MgCdGe2P4 in I-4 | PBE (remark: doubtful: it includes the strain energy of another functional's geometry) | energy relative to the composition-weighted average of CdGeP<sub>2</sub> and MgGeP<sub>2</sub> in their I-42d forms -2.112 meV atom⁻¹